* Cu$_3$SbTeSe$_3$ in Cm: PET-OMAD-S (machine-learned potential) ΔE$_f$ -0.11 eV atom⁻¹
* SnHfS$_2$Te$_2$ in P2/m: SOGGA (remark: doubtful: it includes the strain energy of another functional's geometry) ΔE$_f$ -0.63 eV atom⁻¹